Calculated properties

Compound & Case & Method & Remark & Initial-state Al 2p binding-energy shift from the perfect crystal (one atom 2.8 Å from the defect's centre) [eV] & Initial-state Al 2p binding-energy shift from the perfect crystal (one atom 3.5 Å from the defect's centre) [eV] \\
\hline
sapphire (Al2O3) & Ca dopant on an Al site complexed with a C dopant on an Al site, charge state -2 & r2SCAN meta-GGA & such values missed their lab check, which had only other elements & -0.44 & -1.30 \\